Computed values

When interstitial H near the interface of SiO2 on relaxed Si0.25Ge0.75(001) (2.8 Å into the amorphous SiO2 from interface 2, bonded to 1 Ge at charge +1, bonded to 1 H at charge -1) is calculated with r2SCAN meta-GGA (remark: one site in one model; the defect moves or rebonds away from this site; its depth differs with its charge; the same calculation in HSE06 missed its lab check), the U_eff (q = 0) is 0.19 eV.